gaseous MoF3Cl2, name: dichlorotrifluoromolybdenum by binary-encounter-Bethe (BEB) theory on Hartree-Fock orbitals with an ωB97M-V threshold (remark: not checked against measurements; its ionization threshold is unsure) => total ionization cross section at an incident electron energy of 12 eV 0.102 Å², total ionization cross section at an incident electron energy of 15 eV 0.608 Å², total ionization cross section at an incident electron energy of 20 eV 2.51 Å²
hydroxylated monoclinic HfO2(001), with 7.6 bridging OH per nm², band of the O-H stretch of OH bonded to two Hf (the lower in wavenumber of 2 such; one mode per cell) at the reacting site after the step O-H* + O-MoO2Cl* → (O)2MoO2* + HCl (earlier: MoO2Cl2 binds at O-H and loses Cl as HCl), 1.1 nm² cell by DFT (PBEsol) (remark: such values missed their lab check in r2SCAN+rVV10; the product may have lower forms) => harmonic wavenumber 3697 1/cm
hexagonal La2O3 (P-3m1), Cr on La's site, net spin 4 μB at charge -1 and 5 μB at charge -2, in a metastable form at charge -1 by r2SCAN meta-GGA (remark: one charge is never the lowest (negative U); the spin is unsure; the host also self-traps holes; from an extrapolated curve; such barriers missed their lab check, and real ones can be far lower) => classical barrier to hole trapping by the defect in charge state -2, from configuration-coordinate curves 1.74 eV
hexagonal germania, Al at the Ge position (Al_Ge), charge 0, spin 1/2, about C1 symmetry, nucleus: Al with 4 O at 1.70 to 1.87 Å, part of the defect, 1.87 Å from the atom with the most spin by PBEsol on HSE06 geometries (remark: HSE06, which gave the structure, may spread the hole too far) => e²qQ/h of ²⁷Al 13.2 MHz, net spin within the atom's Voronoi cell -0.010 electrons
HfO₂/GaN(0001) interface with a nearby oxygen vacancy, 0.8 Å into the amorphous HfO2 from interface 1, the Ga face, (0001), of GaN against HfO2, at a site bonded to 1 Ga + 2 Hf by HISS (remark: one site in one model; one charge is only metastable; the glass itself may hold the carrier; includes a wider rearrangement of the stack; not converged with the cell's size; the same calculation in HSE06 missed its lab check) => (0/-1) charge transition level above the VBM of GaN 5.02 eV, (0/-2) charge transition level above the VBM of GaN 4.91 eV
In substituting for one Ti atom at a depth of 0.8 Å in Si/Ti-terminated TiSi(210), axes b < c < a, In relaxes off the site by r2SCAN+rVV10 on rescaled rev-vdW-DF2 geometries (remark: the same calculation in rev-vdW-DF2 missed its lab check on pure metals) => E_form(In_Ti) with respect to InH₃(g) − 3/2 H₂(g) and solid Ti 0.23 eV, energy of the impurity at this site relative to the same kind of site 5.1 Å deep (negative means more stable here) -1.93 eV
organosilicate glass (SiCOH) with CH3/Si = 1 (Si₂₂C₂₂O₃₃H₆₆ model), reaction Si-CH3 + CH3OH → Si-OCH3 + CH4 of one molecule with one Si-CH3 bond, at one 1.85 Å bond picked for a low product, with the attacked Si bonded to 3 O and 1 C, and the leaving C to 3 H and 1 Si at angles of 111°, 111° and 112° to the bond by PBE0-D3(BJ) on r2SCAN+rVV10 geometries (remark: the same calculation in r2SCAN+rVV10 missed its lab check on reaction energies; the glass is a bond-switching model) => overall reaction energy from the separated molecule and glass to the reacted glass and gaseous by-product (negative if exothermic) -1.28 eV
Pd₂Si (palladium silicide) (No. 189), freestanding 0.19-nm-thick (0001)-oriented thin film, 1 atomic layer, both faces Pd/Si-terminated and cut 1.75 Å above the next Pd/Si layer, 300 K, current along [11-20] by PBEsol on rescaled r2SCAN geometries (remark: not checked against measurements) => width-normalized ballistic conductance at ΔEF = +0.1 eV 3.91 G₀/nm
Cr/1H-MoSe₂ free-standing monolayer with a four-Se vacancy cluster made of two adjacent empty columns (one Cr atom) by HSE06+rVV10 on r2SCAN+rVV10 geometries (remark: not checked against measurements; assumes that the spin changes freely; leaving the opening costs more) => barrier to cross the sheet from its landing position 0.36 eV, through-sheet diffusion barrier from the deepest site 0.37 eV
a-SiO₂ (4.1 OH/nm²), band of the antisymmetric C-H stretch of CH3 bonded to C (2 modes per cell) at the reacting site after the step O-H* + SiMe3(OEt) → O-SiMe2(OEt)* + CH4, 1.5 nm² cell by DFT (PBEsol) (remark: not checked against measurements; one small patch, and a learned potential made the glass; the product may have lower forms; rough, from few k-points) => IR band intensity per simulation cell (sum over both field directions parallel to the surface) 240 km/mol
a-InGaZnO₄ (6.9 OH/nm²), band of the bend of OH bonded to Ga and In (the higher in wavenumber of 2 such; one mode per cell) at the reacting site before the step O-H* + Si2Cl6 → O-Si(SiCl3)Cl2* + HCl (SiCl3 = trichlorosilyl), 1.2 nm² cell by DFT (PBEsol) (remark: such values missed their lab check in r2SCAN+rVV10; one small patch, and a learned potential made the glass) => harmonic wavenumber 922 1/cm
TiC (titanium monocarbide) (No. 225), vacancy-mediated Ga diffusion, on C's site, paired with a vacancy of C by r2SCAN meta-GGA (remark: this method missed its lab check) => activation energy of diffusion at a fixed vacancy concentration 2.61 eV
amorphous phase of In-Ga-Zn-O with 2:3:1 cation stoichiometry, O atom (bonded to 2 In and 1 Ga; 3.42 Å from the defect) at interstitial H (charge -1; as a hydroxyl; nearest metals Ga at 2.4 Å, Ga at 2.8 Å, Zn at 2.8 Å, In at 2.9 Å and In at 3.1 Å) by r2SCAN meta-GGA (remark: not checked against measurements; a learned potential made the glass; it may ionize in a larger cell; metals trap two of the electrons, and in HSE06 such forms are almost never as stable as charge +1; includes a lasting rearrangement of the glass; without the cell's charged background, about 0.2 eV higher per unit of positive charge; with the core hole its sign may differ) => initial-state oxygen 1s core-electron binding energy minus its mean value in the film without defects -0.23 eV, initial-state ΔBE(O 1s) vs. the same atom without the defect 0.13 eV
isolated Ag adatom on strained Ni(111) (in-plane εxx = εyy = −1.5%) by RPBE => minimum adatom–Ni distance at the TS of the lowest-barrier hop 2.57 angstrom, elevation above the unadsorbed surface's outermost atom at the activated state of the easiest hop 2.19 angstrom, QTAIM (Bader) charge at the saddle point of the lowest-barrier hop 0.07 e, magnitude of the adatom's Hirshfeld magnetic moment (spin only) at the easiest hop's transition state 0.00 Bohr magnetons
zinc-blende GaAs (F-43m), C on As's site next to interstitial Li, in its lowest form at each charge by HSE06 hybrid DFT => relaxation volume of the defect with charge 0 -20.2 Å3, dE_f/dε for biaxial strain in the (001) plane, tension positive, q = 0 104 meV/%, lowest slope of formation energy vs. tensile strain among defect orientations, uniaxial stress along [110], charge 0 48 meV/%, dE_f/dε for uniaxial stress ∥ [110] (ε > 0 in tension, q = 0, max. over orientations) 54 meV/%
ZnTe (F-43m) with Li on 6.25% of the Zn sites (1.1×10²¹ cm⁻³), periodic array of neutral dopants, at the undoped r2SCAN+rVV10 lattice, no spin-orbit coupling by r2SCAN meta-GGA (remark: the same calculation in HSE06 missed its lab check) => band-filling shift of the absorption edge for as many holes in the rigid bands of the dopant-free host 0.454 eV, Drude effective mass for an equal density of holes in the rigid bands of the undoped host 0.543 m0, bare plasma frequency ωp of the pristine host under rigid-band p-type doping to the same carrier density 1.68 eV
amorphous phase of In-Ga-Zn-O with 2:1:3 cation stoichiometry, Ga atom (bonded to 4 O; to 5 O without the defect; 3.36 Å from the defect) at an O vacancy (charge 0; the missing O was bonded to 3 In and 1 Zn; nearest metals In at 2.2 Å, In at 2.3 Å, Zn at 2.4 Å, Zn at 3.2 Å and Zn at 3.2 Å) by r2SCAN meta-GGA (remark: such values missed their lab check; a learned potential made the glass; it may ionize in a larger cell; includes a lasting rearrangement of the glass) => quadrupole interaction constant C_Q of the ⁷¹Ga nucleus 19.0 MHz, electric-field-gradient (EFG) asymmetry η 0.36
clean InP(110), etch step CH3F(g) → CH3 (on 1 P) + F (on 1 In) (CH3F breaking its C-F bond), 1.47 nm² cell by transition-state theory on r2SCAN+rVV10 (remark: not checked against measurements) => log10 of the reaction rate per free site (s⁻¹) from the gas at 1 Torr and 25 °C -1.2, log10 of the reaction rate per free site (s⁻¹) from the gas at 1 Torr and 250 °C 0.1, log10 of the reaction rate per free site (s⁻¹) from the gas at 1 Torr and 600 °C 1.0, log10 of the rate constant (s⁻¹) from the adsorbed state at 25 °C 1.3, log10 of the rate constant (s⁻¹) from the adsorbed state at 250 °C 5.7, log10 of the rate constant (s⁻¹) from the adsorbed state at 600 °C 8.0
wurtzite ZnO (P63mc), Ru on Zn's site, charge +2 by r2SCAN + T-matrix (remark: not checked against measurements; the defect's scattering is probably a little low; a charged defect's resonance can depend on the cell's size) => lowest-lying phonon scattering resonance frequency, phase-shift derived, sharp or broad 1.7 THz
Al₃Hf (No. 139), free-standing [110] NW (diameter 1.28 nm), D022 structure, 42 atoms per repeat, as Al31Hf11, 300 K, current along the wire by RPBE on rescaled r2SCAN geometries (remark: not checked against measurements) => ballistic conductance 6.30 G₀, ballistic conductance per unit area 0.369 ×10¹⁵ S/m², (G_bal/A)/(G_bal/A)_bulk 0.813, electrical conductivity normalized to the bulk value for the same constant relaxation time 0.335
pre-reactive complex for gas-phase ligand exchange between WH(CH₃)₅ and BH₃ to form WH₂(CH₃)₄ and BH₂CH₃, singlet by r2SCAN-D4//ωB97X-D3(BJ) (remark: not checked against measurements) => enthalpy minus the summed enthalpies of the isolated reactants, all at 298 K -119.4 kJ/mol
gaseous V(O)Et3, name: triethyloxovanadium by ωB97M-V without VV10//ωB97X-D3(BJ) (remark: not checked against measurements) => average static electronic dipole polarizability 17.9 Å3
an Al vacancy near the interface of pseudomorphic Al0.5Ga0.5N on GaN(0001), 1.6 Å into the Al0.5Ga0.5N from interface 1, the Ga face, (0001), of GaN against Al0.5Ga0.5N, at a site bonded to 4 N, Fermi level at the VBM of GaN, against fcc Al by HSE06 hybrid DFT (remark: one site in one model; a broken-symmetry spin state; a hybrid's energy for a metal is a doubtful reference; not checked against measurements) => ΔEf, charge state +1 8.95 eV
cubic Y2O3 (Ia-3), Fe on Y's site, charge -2, spin 3/2, on the Y site with 6 O at a mean 2.28 Å, about C1 symmetry, nucleus: O with 4 Y at 2.23 to 2.29 Å, 3.57 Å from the atom with the most spin by r2SCAN on HSE06 geometries (remark: in a test radical the isotropic part was over 25% off the all-electron value) => isotropic hyperfine interaction with the oxygen-17 nucleus 2.49 MHz, anisotropic ¹⁷O hyperfine coupling constant b (A∥ = a + 2b) 0.32 MHz
Bi_2 cluster on uncovered β-Si₃N₄(0001), unreacted with the surface by DFT (PBEsol) (remark: the same calculation in r2SCAN+rVV10 missed its lab check; the surface is metastable, as it has a lower form) => relative energy of the upright or heaped isomer with respect to the flat-lying isomer 3.16 eV
OH-terminated 4H-SiC(0001), one OH per outermost Si atom, ordered monolayer of the silanetriol C11H27NO3Si (O-H* + R-Si(OH)3 → O-Si(OH)2R* + H2O, R = 11-aminoundecyl), 4.07 molecules per nm², 1 per cell by rev-vdW-DF2 (remark: not checked against measurements; on the hexagonally stacked one of this polytype's two terraces; the silanes aren't cross-linked) => ΔE_rxn per molecule (vs uncoated surface + gas, negative if favourable) -1.34 eV, area-normalised energy of reaction between the uncoated substrate and the vapour (negative when exothermic) -5.5 eV/nm²
isolated Co adatom on strained Cu(110) (in-plane εxx = εyy = −3%) by transition-state theory on RPBE with r2SCAN+rVV10's prefactor (remark: not checked against measurements; the prefactor is assumed, and may be tenfold off) => adatom-surface atom exchange rate per path at 25 °C 3.3e+09 s⁻¹, adatom-surface atom exchange rate per path at 100 °C 1.4e+10 s⁻¹, adatom-surface atom exchange rate per path at 250 °C 7.6e+10 s⁻¹, adatom-surface atom exchange rate per path at 400 °C 1.9e+11 s⁻¹
diamond-cubic germanium (No. 227), As–Bi complex (As_Ge–Bi_Ge), net spin 1 μB at charge +1 and 0 μB at charge 0 by HSE06 hybrid DFT (remark: one charge is never the lowest (negative U); it has rearranged away from the named sites; one vibration describes it poorly; from an extrapolated curve; such values missed their lab check) => Huang–Rhys factor in charge state +1, starting from the geometry of charge state 0 57, Huang–Rhys factor in charge state 0, starting from the geometry of charge state +1 53
amorphous In-Zn oxide (In:Zn = 5:1), In atom (bonded to 5 O at 2.05 to 2.18 Å), defect-free, quenched sample 5 by r2SCAN with semicore states (remark: such values missed their lab check, which had only other elements; a learned potential made the glass) => ¹¹⁵In nuclear quadrupole coupling constant (C_Q) 220 MHz
Ga-Zn-O in the amorphous phase (Ga:Zn at. ratio 2:1), Ga atom (neighbours O at 1.82, 1.86 and 1.91 Å; H at 1.61 Å; nearest metal Ga at 3.06 Å; 1.61 Å from the defect) at an O vacancy with one H 3.6 Å away (charge -1; as H on metal; the missing O was bonded to 2 Ga and 1 Zn; the metals nearest to the vacant site are Ga at 1.5 Å, Ga at 1.6 Å, Zn at 2.1 Å, Ga at 3.2 Å and Ga at 3.2 Å) by r2SCAN ΔSCF (remark: not checked against measurements; a learned potential made the glass; metals trap two of the electrons; includes a lasting rearrangement of the glass; without the cell's charged background, about 0.2 eV higher per unit of positive charge) => Ga 2p XPS binding energy shift vs. the mean over Ga atoms in the defect-free film 0.18 eV
amorphous phase of In-Ga-Zn-O with 3:1:1 cation stoichiometry, Zn atom (with a share of the trapped electrons; neighbours O at 1.98, 1.99 and 2.04 Å; nearest metal In at 2.57 Å; 1.54 Å from the defect) at an O vacancy (charge 0; the missing O was bonded to 2 In and 2 Zn; nearest metals Zn at 1.5 Å, In at 1.9 Å, In at 2.3 Å, Zn at 2.3 Å and Zn at 3.5 Å) by r2SCAN meta-GGA (remark: such values missed their lab check; a learned potential made the glass; it may ionize in a larger cell) => ⁶⁷Zn quadrupole coupling C_Q (eQV_zz/h) -11.0 MHz, electric-field-gradient (EFG) asymmetry η 0.49
gas-phase reaction Mo(CO)5 + Si(OH)(OSiH3)3 → MoH(OSi(OSiH3)3)(CO)5, second reactant: a molecular model of a lone silanol; surface modeled: silica by ωB97M-V//ωB97X-D3(BJ) (remark: not checked against measurements; the path may end in a higher isomer of the product) => reaction enthalpy ΔHr (298 K) -35.4 kJ/mol, reaction Gibbs energy ΔrG at 100 °C and 1 bar 37.3 kJ/mol, reaction Gibbs energy ΔrG at 200 °C and 1 bar 57.7 kJ/mol, reaction Gibbs energy ΔrG at 300 °C and 1 bar 78.1 kJ/mol, reaction Gibbs energy ΔrG at 400 °C and 1 bar 98.5 kJ/mol